Relaxed structures from a DFT study of an O vacancy near the interface of amorphous SiO2 on β-Ga2O3(-201)

They can include metastable forms and reference structures, such as a clean host or a free molecule. Learned potentials proposed many of the starting structures, and made any amorphous part.

A periodic cell (Ga60O155Si33, charge +2), relaxed in r2SCAN:
248
Lattice="10.5862 0 0 0.3246 10.5813 0 0 0 27.0751" pbc="T T T"
Ga 8.006 0.559 0.416
Ga 4.113 6.864 0.379
Ga 10.265 2.897 0.701
Ga 1.776 4.761 0.69
O 9.789 1.101 0.776
O 3.539 5.159 0.775
O 5.851 7.178 0.922
O 8.057 9.359 0.876
O 1.453 3.009 1.07
O 9.014 6.584 1.069
O 2.067 0.298 1.2
O 10.846 8.903 1.215
O 6.926 1.641 1.366
O 3.027 8.023 1.39
Ga 6.398 8.83 1.444
O 4.12 2.36 1.464
O 6.309 4.462 1.452
O 5.135 10.101 1.516
O 9.061 3.887 1.57
O 0.848 5.986 1.661
Ga 4.575 4.075 2.212
Ga 9.07 8.416 2.244
Ga 0.174 0.054 2.291
Ga 7.447 3.221 2.316
Ga 6.601 6.081 2.345
Ga 5.318 1.202 2.368
Ga 2.485 2.105 2.419
Ga 1.489 7.531 2.477
Ga 3.551 9.59 2.485
Ga 9.714 5.46 2.568
O 7.248 7.974 3.002
O 9.535 10.034 3.21
O 0.792 1.533 3.268
O 1.728 9.313 3.343
O 2.991 3.686 3.371
O 5.085 5.658 3.372
O 10.1 7.286 3.412
O 3.498 0.738 3.462
O 5.794 2.85 3.452
O 7.975 5.309 3.456
O 6.401 0.051 3.6
O 8.561 2.237 3.612
O 0.169 4.352 3.705
O 4.603 8.498 3.666
O 2.36 6.507 3.782
Ga 8.058 0.575 4.178
Ga 10.236 2.671 4.216
Ga 1.868 4.802 4.264
Ga 4.08 6.846 4.297
Ga 6.245 9.015 4.313
Ga 3.425 0.93 5.329
Ga 5.604 3.076 5.276
Ga 7.781 5.23 5.313
Ga 9.947 7.325 5.301
Ga 1.554 9.418 5.259
O 7.303 3.541 5.84
O 1.049 7.755 5.845
O 3.245 9.819 5.832
O 5.119 1.39 5.855
O 9.485 5.64 5.87
O 0.053 0.045 5.99
O 7.9 0.71 6.04
O 6.578 6.428 6.005
O 8.72 8.518 5.966
O 2.259 2.145 6.061
O 10.099 2.808 6.069
O 4.44 4.256 6.065
O 1.687 4.907 6.108
O 3.858 7.024 6.119
O 6.024 9.166 6.108
Ga 9.393 10.041 7.042
Ga 6.101 0.361 7.142
Ga 0.704 1.561 7.091
Ga 8.306 2.459 7.076
Ga 2.902 3.663 7.129
Ga 10.514 4.544 7.119
Ga 5.058 5.786 7.117
Ga 2.091 6.661 7.102
Ga 7.205 7.922 7.123
Ga 4.24 8.797 7.144
O 9.505 1.215 8.079
O 3.284 5.406 8.124
O 0.543 6.079 8.13
O 5.455 7.542 8.103
O 2.686 8.199 8.114
O 7.63 9.677 8.083
O 4.86 10.356 8.12
O 6.784 1.878 8.165
O 1.109 3.306 8.156
O 8.956 3.948 8.162
O 10.421 8.946 8.232
O 1.714 0.48 8.308
O 6.113 4.711 8.307
O 8.263 6.807 8.277
O 3.932 2.602 8.366
Ga 9.947 7.28 8.837
Ga 7.784 5.147 8.918
Ga 1.515 9.392 8.867
Ga 3.382 0.942 8.985
Ga 5.603 3.063 8.976
Ga 9.347 1.343 9.925
Ga 0.955 3.422 10.04
Ga 3.131 5.524 9.983
Ga 5.27 7.671 9.972
Ga 7.431 9.822 9.958
O 6.999 8.09 10.399
O 9.156 10.249 10.406
O 4.827 5.964 10.472
O 0.413 1.767 10.581
O 2.635 3.876 10.613
O 9.82 7.314 10.686
O 4.182 8.925 10.679
O 1.315 9.428 10.697
O 5.973 0.371 10.814
O 3.146 1.145 10.793
O 5.612 3.24 10.828
O 7.66 5.205 10.787
O 2.029 6.771 10.766
O 10.355 4.579 10.922
O 8.313 2.293 11.258
Ga 7.976 7.043 11.612
Ga 10.22 9.175 11.613
Ga 0.491 6.184 11.687
Ga 2.694 8.373 11.744
Ga 5.742 4.925 11.813
Ga 1.487 0.697 11.908
Ga 6.418 1.841 11.974
Ga 3.545 2.798 12.013
Ga 8.773 4.143 11.984
Ga 4.661 10.454 11.958
O 8.646 8.651 12.471
O 6.367 6.482 12.64
O 10.382 0.165 12.66
O 2.937 10.002 12.697
O 4.761 1.589 12.793
O 4.197 4.417 12.846
O 0.696 7.865 12.831
Ga 9.123 1.413 12.903
O 1.929 2.304 12.929
O 8.969 5.957 12.949
O 1.407 5.158 13.017
O 3.653 7.29 13.007
O 6.969 3.705 13.161
O 5.694 9.382 13.187
O 9.679 3.106 13.35
O 7.481 0.756 13.35
Ga 7.472 9.523 13.536
Ga 3.086 5.688 13.562
Ga 0.84 3.532 13.732
Ga 5.382 7.646 13.729
Si 8.401 6.588 14.42
Si 0.55 7.882 14.461
O 7.368 7.862 14.545
Si 6.977 3.888 14.813
O 0.867 9.373 14.972
O 1.657 6.859 15.06
O 9.766 7.235 15.052
O 7.787 5.267 15.169
O 4.794 7.285 15.422
O 7.648 2.57 15.505
O 5.494 3.987 15.503
O 0.756 4.17 15.457
O 9.23 0.378 15.639
O 3.14 5.166 15.686
Si 1.499 5.494 15.944
Si 0.48 10.468 16.075
O 1.119 1.193 16.232
Si 8.071 1.281 16.361
Si 4.181 4.104 16.412
O 3.252 2.785 16.457
Si 4.796 8.058 16.787
O 6.807 0.389 16.873
O 3.828 9.39 16.905
O 6.313 8.52 17.206
Si 2.065 2.041 17.258
O 0.904 5.944 17.362
O 0.56 9.651 17.472
O 8.842 1.747 17.703
O 4.501 4.579 17.945
O 4.192 7.154 18.018
Si 6.702 9.859 17.997
O 7.961 4.175 18.214
O 2.877 1.07 18.251
O 1.217 2.997 18.276
Si 3.766 10.162 18.33
Si 10.728 6.291 18.737
O 9.102 6.437 18.732
Si 8.362 2.751 18.842
Si 4.826 5.92 18.82
O 5.327 10.238 18.848
O 6.42 6.19 18.918
Si 1.012 9.23 18.947
O 7.974 9.616 19.01
Si 7.845 5.5 19.142
O 0.729 7.684 19.276
O 2.59 9.482 19.295
O 7.022 2.174 19.584
Si 0.541 3.481 19.666
O 0.511 5.092 19.749
O 9.631 2.881 19.833
O 10.584 10.102 19.908
Si 8.999 9.825 20.239
O 4.214 5.882 20.335
O 7.878 5.003 20.698
O 1.304 3.029 21.008
O 8.16 0.471 21.146
Si 6.978 1.55 21.074
O 9.052 8.54 21.25
O 5.558 0.785 21.386
Si 4.327 5.558 21.92
O 3.385 2.129 22.016
Si 7.249 4.361 22.043
O 3.494 10.038 22.033
O 7.285 2.738 22.115
Si 4.213 0.811 22.231
O 5.678 4.72 22.181
Si 2.261 3.273 22.26
O 3.01 4.691 22.342
O 0.877 8.696 22.435
Si 1.972 9.833 22.486
Si 9.733 8.584 22.707
O 4.404 6.849 22.93
O 8.127 4.915 23.271
O 1.263 0.427 23.418
O 9.306 7.28 23.521
O 9.294 9.94 23.468
O 1.429 2.981 23.647
O 4.632 0.865 23.822
Si 8.207 6.243 24.177
O 6.709 6.846 24.255
Si 5.153 7.247 24.336
O 5.331 8.926 24.304
Si 0.902 1.676 24.427
O 9.911 1.512 24.709
Si 8.988 0.146 24.89
Si 4.986 10.311 24.898
O 7.606 0.533 25.624
O 4.274 6.936 25.613
O 8.684 5.888 25.65
O 1.734 1.4 25.784
O 10.015 9.659 25.873
O 1.919 9.354 26.176
O 4.192 10.556 26.208
O 0.299 7.208 26.269
Si 2.281 0.156 26.686
O 10.701 4.632 26.694
Si 0.48 8.751 26.664
Si 9.82 6.055 26.786

A periodic cell (Ga60O155Si33, charge +2), relaxed in r2SCAN:
248
Lattice="10.5862 0 0 0.3246 10.5813 0 0 0 27.0751" pbc="T T T"
Ga 4.177 6.914 0.293
Ga 1.837 4.832 0.639
Ga 10.355 2.96 0.66
O 9.982 1.146 0.805
O 3.594 5.23 0.782
O 5.908 7.222 0.877
O 8.114 9.376 0.876
O 2.199 0.293 1.024
O 1.547 3.071 1.016
O 9.051 6.605 1.057
O 0.313 8.927 1.159
Ga 8.331 0.499 1.314
O 3.111 8.079 1.335
O 7.044 1.722 1.408
O 4.22 2.446 1.443
O 6.37 4.532 1.442
Ga 6.441 8.866 1.392
O 5.244 10.189 1.466
O 9.146 3.916 1.565
O 0.903 6.037 1.642
Ga 0.425 0.085 2.185
Ga 4.634 4.165 2.19
Ga 9.134 8.35 2.159
Ga 6.653 6.151 2.331
Ga 5.393 1.283 2.351
Ga 2.582 2.189 2.367
Ga 7.513 3.343 2.361
Ga 1.589 7.581 2.4
Ga 3.645 9.664 2.364
Ga 9.793 5.481 2.555
O 9.507 10.234 2.949
O 7.294 7.996 2.979
O 0.924 1.57 3.237
O 1.78 9.366 3.286
O 3.574 0.79 3.403
O 3.067 3.75 3.356
O 8.028 5.302 3.436
O 5.145 5.729 3.366
O 10.134 7.341 3.403
O 5.867 2.914 3.461
O 6.504 0.096 3.581
O 8.66 2.273 3.608
O 4.658 8.577 3.612
O 0.252 4.385 3.691
O 2.417 6.578 3.75
Ga 10.353 2.69 4.2
Ga 1.943 4.867 4.246
Ga 8.12 0.651 4.251
Ga 4.133 6.931 4.267
Ga 6.303 9.064 4.283
Ga 1.596 9.454 5.228
Ga 3.465 0.967 5.279
Ga 5.643 3.112 5.281
Ga 7.825 5.254 5.303
Ga 9.984 7.362 5.296
O 5.16 1.413 5.829
O 7.351 3.564 5.833
O 9.531 5.672 5.845
O 1.092 7.793 5.816
O 3.284 9.857 5.791
O 0.065 0.075 5.937
O 8.757 8.569 5.939
O 2.298 2.172 6.036
O 6.623 6.454 5.992
O 7.936 0.748 6.071
O 10.151 2.835 6.053
O 4.475 4.289 6.06
O 1.734 4.948 6.088
O 3.9 7.066 6.094
O 6.062 9.198 6.082
Ga 0.741 1.589 7.075
Ga 8.341 2.498 7.094
Ga 2.936 3.693 7.119
Ga 10.555 4.574 7.102
Ga 5.092 5.821 7.105
Ga 2.127 6.695 7.088
Ga 7.235 7.954 7.11
Ga 4.27 8.829 7.121
Ga 9.428 10.066 7.061
Ga 6.119 0.394 7.15
O 9.539 1.239 8.076
O 1.145 3.332 8.141
O 8.994 3.988 8.147
O 3.314 5.439 8.112
O 0.574 6.113 8.106
O 5.484 7.571 8.087
O 2.717 8.234 8.09
O 7.652 9.702 8.078
O 4.879 10.384 8.103
O 6.807 1.913 8.163
O 10.46 8.963 8.218
O 1.74 0.497 8.281
O 6.146 4.737 8.292
O 8.3 6.835 8.256
O 3.963 2.624 8.351
Ga 9.979 7.3 8.842
Ga 7.813 5.18 8.912
Ga 1.549 9.414 8.872
Ga 3.402 0.97 8.979
Ga 5.625 3.098 8.98
Ga 9.363 1.345 9.933
Ga 0.971 3.432 10.033
Ga 3.142 5.539 9.978
Ga 5.284 7.679 9.963
Ga 7.443 9.829 9.965
O 7.015 8.092 10.386
O 9.176 10.245 10.392
O 4.842 5.97 10.457
O 0.435 1.772 10.562
O 2.652 3.884 10.599
O 9.835 7.32 10.687
O 4.191 8.93 10.669
O 1.326 9.433 10.697
O 5.982 0.382 10.81
O 3.154 1.152 10.783
O 5.618 3.259 10.829
O 7.678 5.216 10.775
O 2.033 6.784 10.75
O 10.369 4.585 10.913
O 8.323 2.297 11.251
Ga 7.975 7.044 11.617
Ga 10.228 9.173 11.623
Ga 0.509 6.185 11.69
Ga 2.709 8.375 11.744
Ga 5.725 4.933 11.828
Ga 1.493 0.703 11.906
Ga 6.42 1.858 11.983
Ga 3.541 2.815 12.024
Ga 8.781 4.146 11.973
Ga 4.669 10.461 11.956
O 8.644 8.654 12.47
O 6.36 6.489 12.633
O 10.386 0.171 12.653
O 2.945 10.008 12.691
O 4.757 1.597 12.787
O 0.689 7.859 12.844
Ga 9.121 1.411 12.919
O 1.923 2.312 12.92
O 4.18 4.437 12.857
O 1.414 5.156 13.016
O 8.952 5.945 12.95
O 3.648 7.287 13.003
O 6.943 3.684 13.163
O 5.691 9.378 13.187
O 7.476 0.749 13.334
O 9.674 3.108 13.342
Ga 7.469 9.516 13.544
Ga 3.075 5.704 13.625
Ga 0.834 3.536 13.736
Ga 5.374 7.644 13.747
Si 8.376 6.56 14.426
O 7.35 7.845 14.543
Si 0.526 7.86 14.477
Si 6.936 3.857 14.823
O 0.827 9.347 15.001
O 1.634 6.832 15.074
O 9.742 7.204 15.055
O 7.751 5.24 15.164
O 4.735 7.238 15.414
O 7.595 2.531 15.51
O 5.451 3.966 15.507
O 0.715 4.16 15.456
O 9.176 0.346 15.629
O 3.098 5.138 15.725
Si 1.454 5.473 15.977
Si 0.422 10.446 16.1
O 1.065 1.168 16.231
Si 8.022 1.243 16.375
O 3.206 2.741 16.433
Si 4.14 4.056 16.43
Si 4.72 7.977 16.807
O 6.766 0.332 16.879
O 3.724 9.286 16.944
O 6.241 8.457 17.179
Si 2.029 2 17.257
O 0.82 5.926 17.376
O 0.478 9.656 17.51
O 8.819 1.715 17.696
O 4.459 4.494 17.97
O 4.142 7.055 18.036
Si 6.639 9.786 17.986
O 2.848 1.018 18.225
O 1.194 2.963 18.276
O 7.921 4.114 18.274
Si 3.689 10.096 18.353
Si 10.66 6.251 18.774
O 9.032 6.37 18.809
O 5.263 10.153 18.834
Si 8.343 2.681 18.873
Si 4.757 5.829 18.873
O 6.349 6.111 18.984
Si 0.904 9.221 18.995
O 7.906 9.503 18.986
Si 7.778 5.424 19.218
O 0.647 7.661 19.288
O 2.488 9.481 19.336
O 7 2.063 19.561
Si 0.532 3.428 19.684
O 0.479 5.042 19.762
O 9.624 2.809 19.854
O 10.438 10.063 19.951
Si 8.858 9.715 20.275
O 4.109 5.759 20.372
O 7.786 4.911 20.768
Si 6.766 1.454 21.041
O 1.349 2.973 20.991
O 7.843 0.264 21.2
O 5.226 0.917 21.22
O 8.995 8.4 21.238
Si 4.213 5.481 21.981
O 7.152 2.611 22.094
Si 7.122 4.233 22.087
O 5.554 4.609 22.223
O 3.362 10.033 22.26
Si 4.123 0.809 22.388
Si 2.072 3.24 22.399
O 3.164 2.061 22.475
O 2.873 4.65 22.454
O 0.804 8.581 22.503
Si 1.823 9.796 22.59
Si 9.666 8.407 22.7
O 4.366 6.82 22.912
O 0.818 0.442 23.252
O 8.017 4.72 23.338
O 9.273 7.06 23.463
O 9.129 9.702 23.5
O 0.992 2.977 23.635
O 4.967 0.802 23.745
Si 8.137 6.096 24.167
O 6.665 6.726 24.227
Si 5.147 7.292 24.291
O 5.428 8.901 24.316
Si 0.542 1.599 24.383
O 9.529 1.359 24.756
Si 5.622 10.364 24.935
Si 8.923 10.535 24.87
O 6.962 0.05 25.257
O 1.579 1.321 25.622
O 4.251 6.922 25.559
O 8.637 5.815 25.663
O 3.985 0.002 25.975
O 1.838 9.384 26.036
O 9.757 9.68 25.966
O 10.804 7.273 26.194
Si 2.405 0.14 26.455
Si 0.402 8.827 26.578
O 0.162 4.69 26.673
Si 9.808 6.079 26.729

A periodic cell (Ga60O155Si33, charge +1, net moment 1 μB), relaxed in r2SCAN:
248
Lattice="10.5862 0 0 0.3246 10.5813 0 0 0 27.0751" pbc="T T T"
Ga 4.13 6.919 0.274
Ga 10.307 2.996 0.557
Ga 1.799 4.862 0.589
O 9.935 1.179 0.731
O 3.553 5.248 0.796
O 5.866 7.246 0.824
O 8.073 9.408 0.807
O 2.147 0.36 0.906
O 1.502 3.102 0.946
O 9.012 6.642 1.028
O 10.84 8.969 1.088
Ga 8.289 0.533 1.25
O 3.067 8.107 1.286
Ga 6.401 8.897 1.316
O 7.006 1.762 1.357
O 4.188 2.487 1.393
O 6.343 4.569 1.408
O 5.2 10.222 1.374
O 9.126 3.945 1.524
O 0.863 6.074 1.587
Ga 0.387 0.128 2.101
Ga 9.098 8.393 2.111
Ga 4.607 4.192 2.169
Ga 5.355 1.313 2.286
Ga 2.541 2.223 2.296
Ga 7.488 3.374 2.312
Ga 6.625 6.19 2.294
Ga 3.605 9.699 2.279
Ga 1.546 7.614 2.356
Ga 9.764 5.509 2.513
O 7.256 8.036 2.92
O 9.463 10.273 2.889
O 0.89 1.601 3.178
O 1.746 9.405 3.219
O 3.539 0.816 3.335
O 3.035 3.764 3.326
O 5.12 5.767 3.339
O 5.832 2.951 3.418
O 8.006 5.341 3.403
O 10.114 7.382 3.36
O 6.452 0.143 3.534
O 8.616 2.316 3.581
O 4.614 8.625 3.562
O 0.219 4.423 3.664
O 2.381 6.609 3.711
Ga 10.321 2.717 4.148
Ga 8.082 0.679 4.203
Ga 1.917 4.893 4.204
Ga 4.098 6.977 4.219
Ga 6.265 9.102 4.232
Ga 3.45 0.993 5.212
Ga 5.628 3.136 5.237
Ga 9.975 7.39 5.249
Ga 1.579 9.488 5.162
Ga 7.816 5.276 5.265
O 5.137 1.442 5.799
O 7.329 3.594 5.816
O 9.517 5.706 5.829
O 1.079 7.831 5.791
O 3.262 9.891 5.76
O 0.059 0.099 5.919
O 8.753 8.586 5.934
O 7.914 0.772 6.04
O 2.294 2.193 6.009
O 10.138 2.861 6.018
O 4.469 4.313 6.037
O 6.621 6.471 5.983
O 6.048 9.226 6.048
O 1.723 4.976 6.057
O 3.889 7.099 6.058
Ga 0.735 1.611 7.027
Ga 2.118 6.727 7.043
Ga 9.42 10.091 7.02
Ga 6.11 0.419 7.112
Ga 8.331 2.521 7.057
Ga 2.931 3.714 7.074
Ga 10.548 4.599 7.065
Ga 5.089 5.845 7.063
Ga 7.23 7.979 7.075
Ga 4.26 8.861 7.078
O 9.532 1.263 8.051
O 6.8 1.933 8.149
O 1.14 3.354 8.11
O 8.988 4.007 8.121
O 3.309 5.471 8.075
O 0.577 6.137 8.09
O 5.476 7.599 8.058
O 2.714 8.257 8.077
O 7.644 9.728 8.065
O 4.873 10.409 8.082
O 10.443 9 8.214
O 1.723 0.536 8.279
O 3.949 2.662 8.339
O 6.125 4.771 8.295
O 8.284 6.865 8.259
Ga 9.973 7.325 8.803
Ga 1.54 9.443 8.836
Ga 3.398 0.998 8.946
Ga 7.808 5.195 8.882
Ga 5.619 3.119 8.957
Ga 9.369 1.371 9.898
Ga 3.138 5.563 9.922
Ga 5.29 7.71 9.92
Ga 7.462 9.855 9.946
Ga 0.975 3.449 9.992
O 7.015 8.121 10.385
O 9.191 10.281 10.412
O 4.825 6.013 10.456
O 0.43 1.799 10.576
O 2.648 3.92 10.584
O 4.218 8.972 10.649
O 9.85 7.353 10.667
O 1.334 9.445 10.68
O 3.178 1.188 10.764
O 5.599 3.269 10.828
O 10.351 4.605 10.842
O 7.67 5.217 10.763
O 2.057 6.78 10.8
O 6.023 0.394 10.852
O 8.331 2.312 11.263
Ga 0.464 6.206 11.645
Ga 7.987 7.06 11.59
Ga 10.254 9.201 11.632
Ga 2.72 8.439 11.697
Ga 5.743 4.952 11.78
Ga 1.52 0.742 11.897
Ga 8.814 4.151 11.94
Ga 6.445 1.884 12.016
Ga 3.576 2.823 11.971
Ga 4.708 10.479 11.951
O 8.671 8.659 12.447
O 6.39 6.487 12.609
O 10.434 0.172 12.691
O 2.973 10.049 12.674
O 4.775 1.613 12.794
O 4.174 4.473 12.835
Ga 9.16 1.423 12.889
O 1.965 2.334 12.907
O 8.986 5.948 12.915
O 0.74 7.885 12.909
O 1.336 5.149 12.954
O 3.666 7.376 12.967
O 6.934 3.658 13.194
O 5.725 9.382 13.21
O 9.709 3.123 13.334
Ga 2.997 5.776 13.328
O 7.537 0.748 13.383
Ga 7.512 9.513 13.539
Ga 0.87 3.527 13.747
Ga 5.407 7.629 13.695
Si 8.449 6.538 14.413
Si 0.639 7.767 14.542
O 7.446 7.833 14.526
Si 6.975 3.841 14.848
O 1.776 6.672 15.035
O 9.839 7.101 15.066
O 7.806 5.224 15.15
O 4.853 7.083 15.344
O 0.94 9.162 15.303
O 7.716 2.531 15.517
O 0.905 4.088 15.484
O 5.525 3.936 15.614
O 9.361 0.309 15.757
Si 1.584 5.403 16.089
O 1.249 1.069 16.291
O 3.168 5.106 16.274
Si 0.567 10.368 16.306
Si 8.167 1.245 16.366
O 3.436 2.613 16.637
Si 4.281 3.996 16.65
Si 4.893 7.848 16.716
O 6.909 0.272 16.765
O 3.997 9.233 16.802
O 6.427 8.341 17.075
Si 2.186 1.883 17.352
O 0.761 5.97 17.364
O 8.847 1.717 17.747
Si 6.755 9.717 17.806
O 0.609 9.788 17.849
O 4.355 6.972 17.982
O 4.771 4.386 18.172
O 2.892 0.805 18.321
O 1.316 2.851 18.334
Si 3.902 9.947 18.262
O 7.946 4.093 18.395
O 5.471 10.103 18.741
Si 10.739 6.233 18.838
O 7.985 9.431 18.907
Si 8.394 2.649 18.955
Si 4.895 5.814 18.956
O 9.112 6.334 18.985
O 6.467 6.181 19.194
O 2.911 9.043 19.174
Si 1.29 9.131 19.178
Si 7.853 5.389 19.364
O 0.719 7.637 19.395
O 7.072 1.952 19.619
Si 0.638 3.357 19.72
O 0.602 4.975 19.747
O 9.71 2.762 19.895
O 4.114 5.817 20.386
Si 8.15 9.505 20.458
O 0.914 10.05 20.49
O 7.828 4.805 20.884
O 4.81 1.272 21.04
Si 6.413 1.508 21.027
O 1.474 2.912 21.017
O 9.026 8.462 21.213
O 7.09 0.014 21.297
Si 4.165 5.516 21.996
Si 1.444 10.021 22.04
O 6.995 2.541 22.117
O 3.084 10.229 22.069
Si 7.054 4.172 22.167
O 5.5 4.613 22.223
Si 3.856 0.862 22.324
Si 2.013 3.295 22.496
O 2.808 4.715 22.453
O 0.667 8.678 22.657
Si 9.641 8.435 22.783
O 0.531 0.636 22.929
O 3.096 2.16 22.86
O 4.331 6.856 22.902
O 4.975 0.542 23.434
O 7.938 4.632 23.429
O 9.139 7.039 23.386
O 8.886 9.697 23.455
O 0.805 3.099 23.606
Si 0.371 1.623 24.206
Si 8.059 6.067 24.173
O 6.58 6.668 24.189
Si 5.072 7.253 24.324
O 5.388 8.83 24.503
O 9.364 1.398 24.648
Si 8.465 0 24.82
Si 5.527 10.381 24.843
O 6.839 0.134 25.213
O 1.41 1.305 25.442
O 4.162 6.783 25.542
O 8.572 5.851 25.664
O 3.876 0.167 25.8
O 9.691 9.723 25.866
O 1.783 9.402 25.986
O 10.724 7.323 26.123
Si 2.297 0.203 26.321
Si 0.337 8.876 26.504
O 10.713 4.743 26.613
Si 9.769 6.123 26.702
